Computed values

r²SCAN on HSE06 geometries run on BN (boron nitride) (space group F-43m), C-C pair (C_N–C_N), charge -1, spin 1/2, about C2v symmetry, nucleus: B with 4 N at 1.55 to 1.57 Å, 3.05 Å from the atom with the most spin, mean of 4 alike (remark: in a test radical the isotropic part was over 25% off the all-electron value) finished: isotropic ¹¹B hyperfine coupling constant = 1.06 MHz, ¹¹B anisotropic hyperfine constant b (A∥ = a + 2b) = 0.73 MHz